Computed values

compound & symmetry & system & functional & electron affinity [eV] \\
\hline
FrCdI$_{3}$(001) & C2/m & 12.2 Å film & mBEEF & 2.74 \\
Ga$_{2}$AlAs$_{3}$(10$\bar{1}$0) & P31m & 12.0 Å film & r²SCAN & 3.88 \\
In3Ga2P2Sb3 & R3m & (11-20) surface, 4.3 Å film & DFT-LDA & 3.79 \\
RbSr$_{2}$BiO$_{5}$(100) & Immm & 6.3 Å film & r2SCAN+D3(BJ) & 2.93 \\